Simulation summary

Formula & Symmetry & System & Functional & Remark & Result \\
\hline
the gas-phase dissociation SbF2Br⁻ → SbF2⁻ + Br & - & - & ωB97M-V//ωB97X-D3(BJ) & not checked against measurements & dissociation energy D_0 3.09 eV \\
gas-phase ion-pair formation e⁻ + nBuSH → nPr⁺ (rearranged) + CH2SH⁻ + e⁻ & - & parent molecule: 1-butanethiol & r2SCAN-D4//ωB97X-D3(BJ) & not checked against measurements & thermodynamic threshold energy at 0 K 9.94 eV \\
the reaction SiClN(CH3)2* → N(CH3)2* + SiCl* on Si-terminated IrSi(011) (axes b < a < c) & - & - & r2SCAN+rVV10//rev-vdW-DF2 & not checked against measurements & reaction energy at infinite separation of the adsorbed species 0.78 eV \\
4H-SiC & P63mc & Cl on C's site, on the hexagonal site of C, net spin 1 μB at charge +2 and 0 μB at charge +1 & HSE06 & the spin is unsure; such barriers missed their lab check, and real ones can be far lower & hole capture barrier Eb (classical, CCD, initial charge state q = +1) 1.47 eV; Marcus barrier height for hole trapping at the defect with charge +1 2.27 eV \\
clean Si(001)-(2×1) surface & - & band of the bend of SiH bonded to three Si (2 modes per cell) at the reacting site after the step PH3(g) → PH2* + H* (at the two atoms of one dimer (bare Si and bare Si)), 2.4 nm² cell & rev-vdW-DF2 & not checked against measurements; the product may have lower forms & out-of-plane IR intensity per cell 0.1 km/mol \\
dissociative attachment process e + OsCl4 → Cl⁻ + OsCl3 in the gas phase & - & - & B2GP-PLYP-D3(BJ)//ωB97X-D3(BJ) & not checked against measurements; a ground state's spin is unsure & thermodynamic threshold energy at 0 K -0.72 eV \\
N on an outer site of S in free-standing monolayer TiS3 & - & - & HSE06 & the carrier is lower when delocalised; such values missed their lab check & (+/0) CTL above the VBM -0.27 eV; (+/0) CTL below the CBM 1.36 eV; Fermi-level position of the +1/0 charge-state transition, with the vacuum level as zero -6.03 eV \\
gaseous CoCl & - & name: cobalt monochloride & ωB97X-D3(BJ) & - & charge on the Co atom from Hirshfeld population analysis (HPA) 0.31 e; charge on the Cl atom from Hirshfeld population analysis (HPA) -0.31 e; Hirshfeld spin density on Co 1.94; Hirshfeld spin density on Cl 0.06 \\
SrZn5 & P6/mmm & r2SCAN structure & PBEsol & - & ballistic conductance per unit area across the (0001) plane 0.613 ×10¹⁵ S/m²; ballistic conductance per unit area across the (10-10) plane 0.549 ×10¹⁵ S/m²; ballistic conductance per unit area across the (11-20) plane 0.575 ×10¹⁵ S/m²; ballistic conductance per unit area across the (10-11) plane 0.659 ×10¹⁵ S/m² \\
isolated Lu⁰–Os⁰ atom pair & - & lowest electronic state found, relative to the separate atoms & scalar-relativistic r2SCAN & not checked against measurements & E_int at R = 1 Å 258.7 eV \\
ReO3⁻ + NH2 channel of dissociative attachment to ReO3(NH2) in the gas phase & - & - & ωB97M-V//ωB97X-D3(BJ) & not checked against measurements & thermodynamic threshold energy at 0 K 0.32 eV \\
amorphous multicomponent oxide with In, Ga and Zn cations in a mole ratio of 4:2:3 & - & Ga atom (bonded to 4 O; 2.82 Å from the defect) at an O vacancy holding two H (charge +2; as one H on metal and a hydroxyl; the missing O was bonded to 2 In and 2 Ga; nearest metals Ga at 1.8 Å, Ga at 2.2 Å, In at 2.4 Å, In at 2.5 Å and Zn at 3.5 Å) & r²SCAN & not checked against measurements; a learned potential made the glass; without the cell's charged background, about 0.2 eV higher per unit of positive charge; with the core hole its sign may differ & initial-state chemical shift of the Ga 1s binding energy from its mean in the defect-free film 0.09 eV; initial-state ΔBE(Ga 1s) vs. the same atom without the defect 0.21 eV \\
amorphous InGaZnO4 of low density (5.24 g/cm³) & - & O atom (bonded to 1 In, 1 Ga and 1 Zn; 2.82 Å from the defect) at an O vacancy holding two H (charge +2; as one H on metal and a hydroxyl; the missing O was bonded to 2 Ga and 1 Zn; nearest metals Ga at 1.8 Å, Zn at 2.0 Å, Ga at 2.7 Å, Zn at 3.1 Å and Zn at 3.6 Å) & r²SCAN & not checked against measurements; a learned potential made the glass; without the cell's charged background, about 0.2 eV higher per unit of positive charge; with the core hole its sign may differ & initial-state chemical shift of the O 1s binding energy from its mean in the defect-free film -0.17 eV; initial-state ΔBE(O 1s) vs. the same atom without the defect 0.21 eV \\
aqueous cleavage of the Si-C bond of Si(OH)3-CH2Cl (a cluster model of a low-k film, as made or after a plasma) by OH⁻ & - & 3 further explicit waters, etchant at 1 mol/L, associative path & r2SCAN-D4/SMD//B3LYP-D4 & this method missed its lab check & free energy of the pre-reaction complex with respect to the isolated reactants at 25 °C -19.6 kJ mol⁻¹; first transition-state free energy with respect to infinitely separated reactants (silicon–oxygen bond formation and hydrogen transfer, 25 °C) 35.2 kJ mol⁻¹; relative Gibbs energy of the intermediate adduct (25 °C, separated reactants taken as zero) 12.0 kJ mol⁻¹; ΔG_TS2 relative to the free reactants (Si-C breaking with H transfer, T = 25 °C) 78.2 kJ mol⁻¹; Gibbs free energy of the product complex relative to the separated reactants at 25 °C -113.4 kJ mol⁻¹ \\
*CH3CH2CH2C → *CH3CH2CHC + *H on t-WSi2(112) (tetragonal phase, Si-terminated) & - & - & rev-vdW-DF2 & - & r(C···H) of the scissile bond in the transition structure 1.61 Å; TS imaginary mode frequency with a frozen slab (absolute value) 1132 cm-1; net adsorbate charge at the transition state from Bader analysis -1.74 e; E_ZPE(TS) − E_ZPE(IS) -0.18 eV \\
unsupported (110) nanosheet comprising 8 cationic layers of m-ZrO2 (P21/c) & - & with 4 H2O taken up on each face per 39 Å² cell & one-shot HSE06 on r2SCAN+rVV10 orbitals and geometries & not checked against measurements; some molecules are loosely bound and turn easily; sensitive to the arrangement of H & ΔIP vs. bare film (bulk VBM reference, mean of both surfaces) 0.72 eV \\
Ru2Al3 & I4/mmm & F interstitial migration & PBEsol on rescaled r2SCAN geometries & not checked against measurements; the barrier differs much at the rougher settings that chose the path & migration energy for three-dimensional diffusion excluding zero-point energy 2.12 eV; energy barrier to diffusion in 3D with zero-point vibrational energy from r2SCAN 2.13 eV \\
cyclo[C(O)CHCHCHCHCHCHCH]* → cyclo[C(O)CCHCHCHCHCHCH]* + H* on Cu(111) & - & - & optB88-vdW//rev-vdW-DF2 & the same calculation in rev-vdW-DF2 missed its lab check & activation barrier relative to the adsorbed reactant 1.40 eV \\
hydroxylated monoclinic HfO2(-111), with 2.3 terminal OH and 2.3 bridging OH per nm² & - & O atom (bonded to O and 2 Hf of the surface) of adsorbed atomic O, coverage 0.76 per nm² & r2SCAN ΔSCF on r2SCAN+rVV10 geometries & not checked against measurements; less sure, as electrons probably drifted into a level that the hole pulls down & O 1s BE shift from O with 2 bonded H neighbors in H2O vapor -2.47 eV; electronic relaxation part of the oxygen 1s XPS shift, referenced to O attached to 2 H in H2O vapour -4.06 eV \\
gas-phase reaction SnH3(SiMe3) → SnH2 + SiHMe3 & - & - & transition-state theory on PBE0-D3(BJ) & not checked against measurements & log10 of the first-order rate coefficient at the high-pressure limit, in s⁻¹, at 200 °C -0.3; log10 of the first-order rate coefficient at the high-pressure limit, in s⁻¹, at 300 °C 2.0; log10 of the first-order rate coefficient at the high-pressure limit, in s⁻¹, at 400 °C 3.7 \\
reaction H2* + Br* → HBr* + H* on W(110) & - & - & rev-vdW-DF2 & not checked against measurements & reaction energy at infinite separation of the adsorbed species 1.47 eV \\
wurtzite Al0.83Sc0.17N with In on 4.17% of the cation sites & - & stress-free, one quasi-random Al38Sc8In2N48 cell & PBEsol & the same calculation in r2SCAN+rVV10 missed its lab check & ε∞ perpendicular to c 5.10; ε∞ parallel to c 5.35 \\
amorphous Al2O3 with 7.2 OH/nm² & - & reaction [C6H5S]* + MoCl5 → Cl* + [C6H5S]MoCl4 at a full inhibitor layer of benzenethiol (bound by PhSH + OH* → C6H5S* + H2O; 2.7 per nm²), 1.11 nm² cell, gas at 10 Pa & transition-state theory on HSE06-D3(BJ)//r2SCAN+rVV10 & not checked against measurements; a higher saddle may lie on the way; a lower path may exist; from a constrained structure, not a true saddle; in the adsorbed product the ligand only bridges to the surface; one patch of a glass that a learned potential made; the slab has a lower form; the top may be a constrained point on the way into the layer; with estimated vibrations & log10(k_−1/s⁻¹) for the reverse step at 400 °C 7.4 \\
e + TiClI → Cl + TiI+ + 2e (dissociative ionization, gas phase) & - & - & PBE0-D3(BJ)//ωB97X-D3(BJ) & not checked against measurements & thermodynamic threshold energy at 0 K 11.79 eV \\